Calculated properties

A Ga atom (bonded to 4 O; 3.70 Å from the defect) at an O vacancy (charge 0; the missing O was bonded to 3 Ga; nearest metals Ga at 1.5 Å, Ga at 1.8 Å, Ga at 2.4 Å, Ga at 2.9 Å and In at 3.6 Å) in amorphous In-Ga oxide (In:Ga = 1:5) was studied in LAK on r²SCAN geometries (remark: such values missed their lab check; a learned potential made the glass), where its ⁷¹Ga quadrupolar coupling constant C_Q equals 13.4 MHz.
A Ga atom (bonded to 6 O at 1.92 to 2.26 Å) in a-InGaZnO (In:Ga:Zn = 1:4:1) (defect-free, quenched sample 8) was studied in r²SCAN with semicore states (remark: such values missed their lab check; a learned potential made the glass), where its ⁷¹Ga quadrupolar coupling constant C_Q equals 21.4 MHz.